Calculated properties

bare Cu2O (111) substrate, reacted Si(nPr)Cl3 (split into C3H7Cl2Si (on Cu and O) and Cl (on Cu)), adsorption density 0.81 nm⁻² by r²SCAN on r²SCAN+rVV10 geometries (remark: another termination may be more stable; the surface is metastable, as it has a lower form; includes a rearrangement of the slab; other products may be lower) => change in the vacuum energy level from the adsorbate-free to the adsorbate-covered surface -0.49 eV
surface-fluorinated (-111)-oriented monoclinic HfO2 (fluorine areal density 18.3 nm⁻²), adsorbed atomic O, adsorption density 0.76 nm⁻² by r²SCAN on r²SCAN+rVV10 geometries (remark: the surface is metastable, as it has a lower form; a bond of the surface opens) => change in the vacuum energy level from the adsorbate-free to the adsorbate-covered surface -0.23 eV